Stillinger-Weber (force field) predicts that monoclinic Cd1 Hg2 S2 Te2 Zn1 (space group No. 8) has a bulk modulus of 59 GPa.